Crystal  Symmetry  Case  Theory  Calculated minimum direct band gap [eV]
Si2GeN4  P21/m  -1% uniaxial strain along [010]  HSE06@PBE  5.400